DFT results

[SevenNet-l3i5 (machine-learned potential)] Ru2HfGe2 (ruthenium hafnium germanide) [I4/mmm, no. 139] (remark: without LO-TO splitting): highest-frequency Γ mode without LO–TO splitting = 299 cm-1
[r2SCAN+D3(BJ)] Re2WS4Te2 [P3m1] (remark: doubtful: it includes the strain energy of another functional's geometry): ΔH_f = -0.28 eV per atom
[r²SCAN] GaAl3N4 (gallium aluminum nitride) [R3m, no. 160]: elastic-constant Debye temperature T_D = 843.0 K
[GGA-PBEsol] Pb2STe [R3m, no. 160], +0.5% biaxial strain in the (0001) plane: cell volume per atom = 29.4 Å3/atom
[r²SCAN] TiCu2Al [Fm-3m], +2.4% biaxial strain in the (111) plane, other dimensions held: near-Fermi-level density of states (DOS, window half-width ≈ 0.2 eV) = 0.420 states/eV per atom, average band velocity magnitude at E_F = 5.105 10⁵ m/s, energy relative to the unstrained structure = 16.07 meV atom⁻¹, average in-plane normal stress (+ tensile, − compressive) = 7.844 GPa
[PBEsol+D3(BJ)] LaPdSb2 (lanthanum palladium antimonide) [P4/nmm, no. 129]: ΔH_f = -0.94 eV per atom
[r²SCAN] Mn-Fe-Co compound MnFe4Co15 [P4/mmm, no. 123]: ΔH_f = -0.03 eV per atom
[AM05] YTaGa [P4/nmm]: cell volume per atom = 21.1 Å3/atom